* indium gallium zinc oxide [No. 160], -1.5% uniaxial strain along [1-100]: r2SCAN lowest optical phonon at the zone centre (negative if imaginary) 88.60 cm⁻¹, mean electronic relative permittivity 4.072, long-wavelength refractive index (mean over directions) 2.018 [measured: unstrained InGaZnO4 (phase not stated): electronic permittivity = 3.6]
* W3MoRu2 [Cmmm], on the lattice of Nb3MoRu2: r2SCAN mean distance to the nearest neighbour 2.690 Å, mean distance from the W site to its first shell of neighbours 2.830 Å